Simulation summary

a-MoO3 with 4.1 OH/nm² (Mo native oxide model), reaction O-[C3H9Si]* + Hf(NMe2)4 → O-Hf(NMe2)3* + [C3H9Si]NMe2 (Hf(NMe2)4 = tetrakis(dimethylamido)hafnium) at a full inhibitor layer of (dimethylamino)trimethylsilane (bound by SiMe3(NMe2) + H* → SiC3H9* + C2H7N; 2.7 per nm²), less one molecule per cell,, simulation cell cross-section 1.46 nm² by r²SCAN+rVV10 (remark: not checked against measurements; a structure isn't fully relaxed; may be too low, as electrons probably enter the slab's coarsely sampled conduction band; one patch of a glass that a learned potential made) => energy of the separated products relative to the separated reactants -0.67 eV
elementary step CH3CC* → CH2CC* + H* on the Si-terminated (011) surface of IrSi (axes b < a < c) by rev-vdW-DF2 (remark: not checked against measurements) => ΔE_rxn (species adsorbed separately) 0.60 eV
Al(C2H5)* → Al* + C2H5* on the Al/Co-terminated CoAl(110) surface by r²SCAN+rVV10//rev-vdW-DF2 (remark: this method puts whole depositions too far uphill; the slab's lower magnetic state isn't used) => ΔE_rxn (species adsorbed separately) 0.53 eV
the reaction CH3CH2C(O)CHCHCHCH* → CH3CHC(O)CHCHCHCH* + H* on Rh(111) by r²SCAN+rVV10//rev-vdW-DF2 (remark: not checked against measurements; the slab's lower magnetic state isn't used) => ΔE_rxn (species adsorbed separately) -0.58 eV
SiHI2(a) → SiHI(a) + I(a) on the Si-terminated (10-12) face of NbSi2 by optB88-vdW//rev-vdW-DF2 (remark: not checked against measurements) => ΔE_rxn (species adsorbed separately) -0.69 eV
ZnF2(110), ligand transfer F* + Hhfac → hfac* + HF, which hands hfac to a top Zn atom (originally bonded to 5 F), 1.65 nm² cell by ωB97M-V//r²SCAN+rVV10 (remark: not checked against measurements; the product has a lower form) => net reaction energy including product desorption, relative to the separated reactants -0.12 eV
bare TiSi2 (C54) (001), reaction C2H3O2* → C2H3O* + O* at a full inhibitor layer of acetic acid (bound by AcOH → C2H3O2* + H*; 3.2 per nm²), simulation cell cross-section 1.57 nm² by optB88-vdW//r²SCAN+rVV10 (remark: r2SCAN+rVV10 missed its lab check on layers' densities and losses; the products may lie far above their lowest places; the slab has a lower form) => reaction energy before product desorption 0.07 eV
reaction Ni(tmeda)Cl2* + H* → Ni(tmeda)Cl* + HCl* on Ni/Si-terminated NiSi(111), tmeda: tetramethylethylenediamine by rev-vdW-DF2 (remark: this method puts whole depositions too far uphill) => ΔE_rxn (species adsorbed separately) -0.24 eV
decomposition of surface-bound CCN to surface-bound C2 and nitrogen adatom on Ru(0001) by r²SCAN+rVV10//rev-vdW-DF2 (remark: not checked against measurements) => ΔE_rxn (species adsorbed separately) -1.16 eV
a-Si3N4 with 4.3 NH2/nm² and 4.3 NH/nm², reaction N-H* + MoCl5 → N-MoCl4* + HCl at a full inhibitor layer of acetic acid (bound by AcOH + NH2* → C2H3O2* + NH3; 4.3 per nm²), simulation cell cross-section 1.16 nm² by HSE06-D3(BJ)//r²SCAN+rVV10 (remark: not checked against measurements; its edge-sharing tetrahedra may be unusually reactive; one patch of a glass that a learned potential made; the slab has a lower form) => energy of the separated products relative to the separated reactants -0.41 eV
clean (100) surface of TiN, reaction Zr(NMe2)4 → C8H23N4Zr* + H* (by C-H scission, with the H going to the surface's N; Zr(NMe2)4 = tetrakis(dimethylamido)zirconium), simulation cell cross-section 1.16 nm² by optB88-vdW//r²SCAN+rVV10 (remark: not checked against measurements) => ΔE_rxn (separated reactants → adsorbed products) -1.72 eV
the reaction hfac* → CHC(CF3)O* + CF3CO* on Ir(111), hfac: hexafluoroacetylacetonate by rev-vdW-DF2 (remark: not checked against measurements) => ΔE_rxn (species adsorbed separately) -0.39 eV